Calculated properties

When ZrIr₂Pt in Cmmm is calculated with r²SCAN, the cell volume per atom is 15.7 A^3/atom.